Simulation summary

amorphous-phase InGaZnO4, O atom (bonded to 2 Ga and 1 Zn; 3.04 Å from the defect) at interstitial H (charge -1; as H on metal; nearest metals Zn at 1.8 Å, In at 2.0 Å, Ga at 2.8 Å, Ga at 3.1 Å and In at 3.2 Å) | HSE06 on r2SCAN geometries (remark: such values missed their lab check; a learned potential made the glass; usually not the lowest form at this charge) | ¹⁷O quadrupole coupling constant (C_Q) 6.01 MHz